- monoclinic zirconium(IV) oxide (space group P21/c), H-H pair (H_i–H_i), charge +1, spin 1/2, about C1 symmetry, nucleus: Zr with 7 O at 2.05 to 2.29 Å, 3.32 Å from the atom with the most spin: PBEsol on HSE06 geometries (remark: hardly checked against measurements for such a metal; this charge is never the stable one; the orbital term is left out, and may be large; the isotropic part lacks core polarization) b(⁹¹Zr) (axial hf coupling, A∥ = a + 2b) -1.62 MHz